Calculated properties

crystal	symmetry	system	method	remark	result
TaPb₂AlO₆	Pmm2	-	PBE	-	heat of formation -2.21 eV/atom
Co4GeSn	P-6m2	at 7.5 GPa	r2SCAN	-	average volume per atom 11.9 Å³ per atom
Sn₃Sr	Pm-3m	on the lattice of SrPb3	PBE	-	mean nearest-neighbour (NN) spacing 3.569 angstrom; mean distance between the tin site and the 12 closest atoms 3.569 angstrom
Cu₂NiCoTi₄	P4mm	+2.4% biaxial strain in the (110) plane	SevenNet-l3i5 (machine-learned potential)	-	strain energy 14.14 meV/atom; mean biaxial stress (tension positive) 6.392 GPa
GeI4	P-43m	-	rev-vdW-DF2	-	computed lowest direct bandgap 0.559 eV
SnPbNa₂	P6₃/mmc	-	optB86b-vdW	doubtful	electronic density of states near the Fermi level (within about 0.2 eV) 0.377 states/eV per atom
MoCoSi	F-43m	-	LDA	-	avg. Fermi velocity vF 1.846 10⁵ m/s
Al₃Rh	Pm-3m	-	PET-OMat-S (machine-learned potential)	-	lowest Γ-point phonon frequency excluding acoustic modes (imaginary reported as negative) 124.1 cm^-1